Relaxed structures from a DFT study of the aqueous cleavage of the Ga-N bond of GaF2(H2O)-NHGa(OH)2(H2O) (a cluster model of GaN) by water; 3 further explicit waters, hydrolysis

They can include metastable forms and fragments. Learned potentials proposed many of the starting structures.

The reactants' complex (2 F, 2 Ga, 15 H, 1 N and 8 O atoms, singlet), relaxed in B3LYP-D4 in a continuum of water:
28
pbc="F F F"
O 3.412 0.373 0.467
Ga 1.61 0.302 0.802
O 0.971 0.742 2.48
O 1.067 -1.528 0.498
N 0.718 1.483 -0.469
Ga -0.77 0.859 -1.613
O -1.779 -0.705 -1.52
F -1.407 2.153 -2.753
F 0.474 0.135 -2.895
O 1.498 -2.107 -2.005
O -2.069 1.673 -0.135
O -1.472 -1.802 0.884
O -1.668 0.602 2.267
H 3.915 -0.218 1.046
H 1.338 0.177 3.177
H 1.246 -1.821 -0.457
H 0.076 -1.693 0.69
H 0.403 2.309 0.05
H -1.443 -1.347 -2.163
H 1.442 1.821 -1.112
H 1.165 -1.27 -2.421
H 2.445 -2.141 -2.208
H -1.968 1.289 0.785
H -3.005 1.564 -0.367
H -1.674 -1.06 1.494
H -1.689 -1.431 -0.019
H -0.691 0.688 2.465
H -2.145 0.952 3.034

The products' complex (2 F, 2 Ga, 15 H, 1 N and 8 O atoms, singlet), relaxed in B3LYP-D4 in a continuum of water:
28
pbc="F F F"
O -1.09 0.36 -1.365
Ga 0.25 1.711 -1.095
O -0.503 3.347 -1.413
O 1.734 1.157 -2.039
N 0.782 1.694 0.799
Ga -2.083 -0.474 1.948
O -2.911 0.203 0.436
F -1.285 1.012 2.664
F -3.275 -1.094 3.174
O 1.866 -0.893 1.489
O -0.783 -1.744 1.606
O -0.246 -2.063 -1.058
O 2.4 -1.315 -1.225
H -0.884 -2.533 2.161
H -0.799 3.443 -2.33
H 3.167 -1.683 -1.689
H 1.612 1.234 -2.998
H 1.375 2.499 1.021
H -3.642 -0.355 0.13
H 1.307 0.829 1.041
H -0.027 1.714 1.441
H 0.946 -1.235 1.571
H -1.864 0.36 -0.694
H -0.733 -0.597 -1.329
H 0.73 -1.967 -1.138
H -0.427 -2.07 -0.084
H 2.24 -0.407 -1.604
H 2.144 -1.136 0.58
